Calculated properties

[r2SCAN] Ti4MoC4 [I4/m]: L* = 74, CIELAB a* = 1, CIELAB b* = 1, chroma C* = 2
[r2SCAN] Y4Ga3Si [Pmm2]: plasma energy ħω_p = 2.89 eV, square root of the mean-square Fermi velocity = 3.84 ×10⁵ m/s, ρ0 × λ = 24.3 ×10⁻¹⁶ Ω m², min. plasma freq. = 2.01 eV, maximum Drude plasma frequency = 3.91 eV, resistivity × MFP along the best axis = 13.9 ×10⁻¹⁶ Ω m²
[r2SCAN] Y2ScSi2 [P4/mbm]: plasma energy ħω_p = 2.32 eV, square root of the mean-square Fermi velocity = 2.95 ×10⁵ m/s, ρ0 × λ = 29.4 ×10⁻¹⁶ Ω m², min. plasma freq. = 2.12 eV, maximum Drude plasma frequency = 2.41 eV, resistivity × MFP along the best axis = 27.2 ×10⁻¹⁶ Ω m²
[r2SCAN] Sc2HfGa [P4/mmm]: abs(CQ) for Hf = 933 MHz, highest nuclear quadrupole resonance frequency of hafnium = 200 MHz, Ga-site Vzz = -4.05 ×10²¹ V/m², EFG asymmetry parameter η at the Ga site = 0.00, abs(CQ) for Ga = 16.7 MHz, highest nuclear quadrupole resonance frequency of gallium = 8.37 MHz
[r2SCAN] LaAgAu [Immm]: width of the photon-energy range with hyperbolic dispersion = 0.00 eV, average interband contribution to Im(ε) in the 800–2500 nm range = 37
[r2SCAN] LiAgHfCl6 [P-31c]: calculated band gap = 3.20 eV
[r2SCAN+rVV10] SbTe2 [Cmce]: L* = 82, CIELAB a* = -1, CIELAB b* = 2, chroma C* = 2
[r2SCAN+U] MgInMoF6 [P-31c]: rigidity modulus = 12.6 GPa, Young's modulus E = 34.1 GPa, Poisson ratio (ν) = 0.35, theoretical density = 3.81 g/cm^3, bulk modulus B = 34.8 GPa, universal anisotropy index A^U = 0.81